formula  space group  case  functional  remark  result
InAl4BAs6  Cm  -  PBEsol  -  median energy of optical excitations 4.020 eV
silicon tetrahydride (SiH4)  No. 15  pressurized to 4 GPa  r2SCAN0  doubtful: the result may owe much to the strain of another method's geometry  median energy of optical excitations 10.75 eV
Ca2ScBiSn2O9  Cmmm  -  r2SCAN  -  median energy of optical excitations 6.848 eV
IrAsTe  Pca21  -1.5% uniaxial strain along [010]  r2SCANh  -  median energy of optical excitations 4.439 eV
carbon dioxide (CO2)  No. 136  pressurized to 2 GPa  LAK  -  median energy of optical excitations 10.23 eV
O12 Sc6 Te1  No. 148  pressurized to 12 GPa  r2SCAN  -  median energy of optical excitations 9.030 eV
Ag3 Cu1 S2  No. 88  under biaxial strain of +0.8% in the (001) plane  r2SCAN  -  median energy of optical excitations 4.129 eV; strain energy Es 0.182 meV atom⁻¹; mean in-plane normal stress in the tension-positive convention 0.269 GPa
H2 O3 Sn2  No. 148  -  TM  -  median energy of optical excitations 7.547 eV
CsKCa2Sb2  P4mm  on the lattice of CsKCa2Bi2  r2SCAN  -  median energy of optical excitations 3.686 eV
4H-stannic sulfide  -  uniaxially strained by -2% along [11-20]  mTASK  -  median energy of optical excitations 7.359 eV
4H-zinc monosulfide  -  under biaxial strain of +0.5% in the (11-20) plane  v2-sregTM  -  median energy of optical excitations 6.329 eV
rhombohedral lead(II) zirconate  No. 161  -  HSE06+BSE  -  median energy of optical excitations 6.157 eV